Simulation summary

Q: What does DFT-PBE give for gadolinium molybdenum boride (GdMoB3) in P21/m?
A: The rigidity modulus is 145.9 GPa and the elastic modulus (E) is 349 GPa.